When orthorhombic Hf5NbPd4Al6 (space group #38) is calculated with mBEEF, the mean density of states in a window of roughly ±0.4 eV centred on EF is 0.553 states/eV per atom.
When a (101)-oriented surface of tetragonal GdFe2B2 (space group #139) (13.4 Å film) is calculated with DFT-PBEsol, the mean density of states in a window of roughly ±0.2 eV centred on EF is 0.645 states/eV per atom, the near-EF spin polarization is -24.30 % and the largest atomic spin magnetic moment is 6.916 μ_B.
When triclinic RbLiSnBrCl5 (space group #1) is calculated with DFT-PBEsol, the theoretical energy gap is 2.64 eV.
We ran SCAN on RuAlGa (space group Fdd2) (remark: doubtful: it includes the strain energy of another functional's geometry) and found that its ΔEf is -0.70 eV/atom.
We ran HSEsol on a freestanding sheet of orthorhombic InGaSe3 (space group #36) (2 layers) and found that its CBM depth below vacuum is 4.79 eV.
We ran HSE06+D3(BJ) on a freestanding sheet of hexagonal ZrTe2 (space group #186) (3 layers) and found that its theoretical energy gap is 0.00 eV.
When orthorhombic AsNF2 (space group #36) is calculated with rVV10, the bulk modulus B is 17 GPa.
When a (010)-oriented surface of monoclinic Fe2Zr3Si4 (space group #12) (7.8 Å film) is calculated with DFT (LDA) (remark: doubtful: it includes the strain energy of another functional's geometry), the surface formation energy is 2.65 J m-2.